Computed values

| Compound | Symmetry | Case | Theory | Remark | Result | experiment |
|---|---|---|---|---|---|---|
| Mn2PtNi | Pmmm, no. 47 | biaxially strained by +1.5% in the (001) plane | DFT-LDA | doubtful | frequency of the lowest Γ-point optical mode (negative values denote imaginary frequencies) 111.9 cm-1 | - |
| Na3VO4 (sodium orthovanadate) | I-42m, no. 121 | ε_biax = +2.4% in the (001) plane, all other strains zero | GGA-PBEsol | - | frequency of the lowest Γ-point optical mode (negative values denote imaginary frequencies) 138.5 cm-1; average high-frequency dielectric constant 2.643; direction-averaged n(0) 1.626; refractive index difference n_e − n_o -0.005 | - |
| Sb2STe2 | R3m | +0.5% biaxial strain in the (0001) plane | DFT-LDA | - | frequency of the lowest Γ-point optical mode (negative values denote imaginary frequencies) 53.72 cm-1 | - |
| LaSbAl2O6 | R3, no. 146 | - | PET-OMat-S (machine-learned potential) | - | frequency of the lowest Γ-point optical mode (negative values denote imaginary frequencies) -55.12 cm-1 | - |
| Sr2PNbTe6 | P-3m1 | - | MACE-MPA-0 (machine-learned potential) | - | frequency of the lowest Γ-point optical mode (negative values denote imaginary frequencies) -71.94 cm-1 | - |
| AuInO2 | P3m1, no. 156 | - | MACE-MPA-0 (machine-learned potential) | - | frequency of the lowest Γ-point optical mode (negative values denote imaginary frequencies) 37.30 cm-1 | - |
| GaIn2PAs2 | P3m1, no. 156 | - | GGA-PBEsol | - | frequency of the lowest Γ-point optical mode (negative values denote imaginary frequencies) 41.47 cm-1 | - |
| CrFeRh4Ge2 | R-3m, no. 166 | - | PET-OMat-S (machine-learned potential) | - | frequency of the lowest Γ-point optical mode (negative values denote imaginary frequencies) 53.63 cm-1 | - |
| TiTaPtZn | P4mm, no. 99 | - | PET-MAD-S 1.6 (machine-learned potential) | - | frequency of the lowest Γ-point optical mode (negative values denote imaginary frequencies) 78.49 cm-1 | - |
| theta-tantalum nitride | - | ε_biax = +1% in the (0001) plane, all other strains zero | GGA-PBEsol | - | frequency of the lowest Γ-point optical mode (negative values denote imaginary frequencies) 516.5 cm-1 | - |
| β-nickel monoaluminide | - | biaxially strained by +0.75% in the (001) plane | EAM (force field) | - | frequency of the lowest Γ-point optical mode (negative values denote imaginary frequencies) 319.5 cm-1 | - |
| BaCd2P2 | P-3m1, no. 164 | biaxially strained by -2.4% in the (0001) plane | GGA-PBE | - | frequency of the lowest Γ-point optical mode (negative values denote imaginary frequencies) 67.50 cm-1 | - |
| Ge2SSe | - | 2D sheet, strained +2.4% along both in-plane axes | PET-MAD-S 1.6 (machine-learned potential) | doubtful: it relaxed to a cell whose proportions differ from the given one's by over 8% | frequency of the lowest Γ-point optical mode (negative values denote imaginary frequencies) 90.40 cm-1 | - |
| SnCO4 | C2, no. 5 | - | SevenNet-0 (machine-learned potential) | - | frequency of the lowest Γ-point optical mode (negative values denote imaginary frequencies) 21.67 cm-1 | - |
| NbAl5 | P6322 | - | r²SCAN | - | frequency of the lowest Γ-point optical mode (negative values denote imaginary frequencies) 126.4 cm-1 | - |
| AgCrSe2 (silver chromium diselenide) | R3m, no. 160 | - | DFT-LDA | - | frequency of the lowest Γ-point optical mode (negative values denote imaginary frequencies) 57.24 cm-1 | - |
| NbP | I41md | +1.6% biaxial strain in the (001) plane | r²SCAN | - | frequency of the lowest Γ-point optical mode (negative values denote imaginary frequencies) 173.1 cm-1 | - |
| CaF2-type nickel disilicide | - | +1.5% shear deformation between [001] and [110] | DFT-LDA | - | frequency of the lowest Γ-point optical mode (negative values denote imaginary frequencies) 307.0 cm-1 | - |
| Ni2PdIn3 | Cmmm, no. 65 | - | PET-OMat-S (machine-learned potential) | - | frequency of the lowest Γ-point optical mode (negative values denote imaginary frequencies) 64.35 cm-1 | - |
| cubic cesium germanium trichloride | - | - | GGA-PBEsol | - | frequency of the lowest Γ-point optical mode (negative values denote imaginary frequencies) -78.18 cm-1 | - |
| willemite-II Si3N4 | I-43d | - | GGA-PBEsol | - | frequency of the lowest Γ-point optical mode (negative values denote imaginary frequencies) 272.7 cm-1; average high-frequency dielectric constant 4.742 | Si3N4 (amorphous): electronic permittivity 3.8 |
| AgHgO | P4/mmm | - | r²SCAN | - | frequency of the lowest Γ-point optical mode (negative values denote imaginary frequencies) -38.33 cm-1 | - |
| CoPdSi2 | Pmc21, no. 26 | - | PET-OMat-S (machine-learned potential) | - | frequency of the lowest Γ-point optical mode (negative values denote imaginary frequencies) 114.6 cm-1 | - |
| CdF2 (cadmium fluoride) | P42/mnm, no. 136 | - | PET-OMAD-S (machine-learned potential) | - | frequency of the lowest Γ-point optical mode (negative values denote imaginary frequencies) -78.45 cm-1 | - |
| TaAs | P-6m2 | -3% biaxial strain in the (0001) plane | optB88-vdW | - | frequency of the lowest Γ-point optical mode (negative values denote imaginary frequencies) 234.1 cm-1 | - |
| IrS2 (iridium disulfide) | Pa-3, no. 205 | - | GGA-PBEsol | - | frequency of the lowest Γ-point optical mode (negative values denote imaginary frequencies) 84.06 cm-1 | - |
| Cd2SeTe | P3m1, no. 156 | at p = 8 GPa | bond-order (force field) | - | frequency of the lowest Γ-point optical mode (negative values denote imaginary frequencies) 61.61 cm-1 | - |
| Sn2GeSi5 | P-42m, no. 111 | - | SevenNet-0 (machine-learned potential) | - | frequency of the lowest Γ-point optical mode (negative values denote imaginary frequencies) 88.61 cm-1 | - |
| TiNb3Li4 | Im-3m, no. 229 | biaxially strained by -1% in the (111) plane | GGA-PBEsol | - | frequency of the lowest Γ-point optical mode (negative values denote imaginary frequencies) 57.16 cm-1 | - |
| Cs2IBr | Fm-3m | - | LAK | - | frequency of the lowest Γ-point optical mode (negative values denote imaginary frequencies) 57.85 cm-1 | - |
| S (sulfur) | P3121, no. 152 | - | DFT-LDA | - | frequency of the lowest Γ-point optical mode (negative values denote imaginary frequencies) 170.1 cm-1 | - |
| RbTi2CP | P4mm, no. 99 | - | PET-OMAD-S (machine-learned potential) | - | frequency of the lowest Γ-point optical mode (negative values denote imaginary frequencies) 63.95 cm-1 | - |